Computed values

We ran BEEF-vdW on a (100) slab of CaMgGe [#129] (13.1 Å thick layer) and found that its ionisation energy is 3.4 eV.